formula  symmetry  case  functional  remark  formation enthalpy [eV]
ZrNb2CN2  I4/mmm  neutral N-on-C antisite, 30-atom cell, from the pure elements  PET-OMat-S (machine-learned potential)  -  -1.26
rhombohedral Hf5C4N  R-3m  neutral interstitial O, 30-atom simulation cell, with respect to the elemental phases  LDA  doubtful: it includes the strain energy of another functional's geometry  -0.08
LiH  R-3m  neutral H vacancy, under -2.4% of biaxial strain in the (111) plane, 54-atom cell, H-rich  PBEsol  -  1.47
aluminium chloride  -  neutral Al vacancy defect in a sheet, Al-rich case, periodic cell with 32 atoms  LDA  -  8.79